Formula & Symmetry & System & Method & Remark & Result \\
\hline
Rb3KSeSO6 & P3m1, no. 156 & - & GGA-PBEsol & - & enthalpy of formation -1.65 eV atom⁻¹ \\
Al3Cu2 & P-3m1, no. 164 & +2% strain along the [11-20] axis, no transverse cell relaxation & PET-MAD-S 1.6 (machine-learned potential) & - & lowest zone-center optical phonon frequency (negative if imaginary) 112.8 cm-1 \\
ScCaS2 & P4/mmm, no. 123 & - & GGA-PBEsol & - & incompressibility 82 GPa \\
CsCd2GaSe4 & I-42m & - & r²SCAN & without LO-TO splitting & highest Γ-point phonon frequency 248 cm-1 \\